First-principles data

Formula, Space group, Case, Theory, Remark, Result
Ag2CdTiTe4, I-42m, -, PET-OMat-S (machine-learned potential), -, C44 11.88 GPa; Poisson's ratio (Voigt–Reuss–Hill average) 0.395; longitudinal wave velocity of the polycrystalline aggregate 3.009 km s⁻¹; S-wave velocity of the polycrystalline material 1.252 km s⁻¹; Debye temperature Θ_D from the average sound velocity 131.1 K
HfZr3Se6Te2, P3m1, -0.75% (0001) biaxial strain, rVV10, without LO-TO splitting, highest phonon wavenumber at q = 0 (without LO–TO splitting) 245 cm^-1